DFT results

When Sc5HfIr12Al6 (space group P-3m1) is calculated with DFT (r2SCAN), the bulk modulus B is 216 GPa.
We ran r2SCAN+D4 on Si6As8Se3 (space group P3m1) and found that its bulk modulus B is 31 GPa.
When Mg4Ni4GeSb3 (space group P-43m) is calculated with r2SCAN+rVV10, the bulk modulus B is 97 GPa.
When AuSnTe (space group P213) is calculated with r2SCAN+rVV10, the bulk modulus B is 74 GPa.
We ran DFT (r2SCAN) on Li2AgTaTe4 (space group P-42m) and found that its bulk modulus B is 11 GPa.
When Pd2AuCd (space group P4/mmm) is calculated with DFT (r2SCAN), the bulk modulus B is 147 GPa.
When MgSn2S4 (space group Fd-3m) is calculated with DFT (r2SCAN), the bulk modulus B is 56 GPa.
We ran r2SCAN+U+rVV10 on GeVF8 (space group Pmna) and found that its bulk modulus B is 32 GPa.
When Ti3Ni20B6 (space group Fm-3m) is calculated with DFT (r2SCAN), the bulk modulus B is 247 GPa.
When V2SiB2O10 (space group C2) is calculated with r2SCAN+U, the bulk modulus B is 23 GPa.
We ran DFT (r2SCAN) on NaAgZn4Sc2O8 (space group P-3m1) and found that its bulk modulus B is 134 GPa.
We ran DFT (r2SCAN) on Ta5W2Mo2B2 (space group Cmmm) and found that its bulk modulus B is 267 GPa.
When Gd3ScO (space group Pm-3m) is calculated with DFT (r2SCAN), the bulk modulus B is 63 GPa.
When LiAlO2 (space group P-4m2) is calculated with DFT (r2SCAN), the bulk modulus B is 118 GPa.
When Mg5HgS6 (space group C2/c) is calculated with DFT (r2SCAN), the bulk modulus B is 80 GPa.
We ran r2SCAN+rVV10 on NaSn2N2 (space group R-3m) and found that its bulk modulus B is 87 GPa.